Computed values

- ordered Cd0.4Zn0.6S0.6Se0.4 (No. 166): MACE-MPA-0 (machine-learned potential) formation energy -0.46 eV/atom
- AuAgPd6In4 (No. 156): r²SCAN formation energy -0.43 eV/atom
- SrNi3O4 (No. 65): PBEsol formation energy -1.24 eV/atom
- barium zincate (No. 129): LDA formation energy -2.56 eV/atom
- PbSn2HgTe4 (Imma), Imma order with 62% unlike pairs: PET-OMat-S (machine-learned potential) formation energy -0.25 eV/atom
- La2NiSe4 (Fmmm): r²SCAN formation energy -1.68 eV/atom
- Ru2IrO6 (No. 164): PBEsol formation energy -0.78 eV/atom
- Ag3Co3Al (No. 160), ferromagnetic configuration: PBEsol formation energy 0.21 eV/atom
- Zr6AuSn (No. 200): AM05 formation energy -0.42 eV/atom
- Ag4CuIn3 (No. 156): PBEsol formation energy 0.05 eV/atom
- TaWS2Se2 (No. 6): HSE06+D3(BJ) (remark: doubtful: it includes the strain energy of another functional's geometry) formation energy -0.91 eV/atom
- C14H20AuF12N2O2 (No. 13): r2SCAN+D3(BJ) formation energy -0.71 eV/atom
- PtNi4Al5 (P4/m): LDA (remark: doubtful: it includes the strain energy of another functional's geometry) formation energy -0.76 eV/atom
- C6H14Cl4CoP2 (No. 14): rVV10 formation energy -0.35 eV/atom
- Mn3Au5 (P4/mmm): r²SCAN formation energy -0.31 eV/atom
- Mg3Pd4Hg2 (No. 164): HSE06 (remark: doubtful: it includes the strain energy of another functional's geometry) formation energy -0.62 eV/atom
- BaPbRu2O6 (No. 156): PBEsol formation energy -1.47 eV/atom
- RuPt3Ni4Ge4 (No. 156): r²SCAN (remark: doubtful: it relaxed to a cell whose proportions differ from the given one's by over 8%) formation energy -0.20 eV/atom
- Y3Sc3C2 (No. 12), C2/m ordering, 61% unlike pairs: LDA (remark: doubtful: it includes the strain energy of another functional's geometry) formation energy -0.21 eV/atom
- RuAuCd2In2 (No. 123): MACE-MPA-0 (machine-learned potential) formation energy 0.03 eV/atom
- Er6CrCoGa (Immm): PBE formation energy -0.14 eV/atom
- C2HgN2Se2 (No. 14): PBEsol+D3(BJ) (remark: doubtful: it includes the strain energy of another functional's geometry) formation energy 0.48 eV/atom
- Cu5Pt7 (No. 156): LDA (remark: doubtful: it includes the strain energy of another functional's geometry) formation energy -0.02 eV/atom
- Y2Pt5P2 (No. 123): LDA (remark: doubtful: it includes the strain energy of another functional's geometry) formation energy -1.04 eV/atom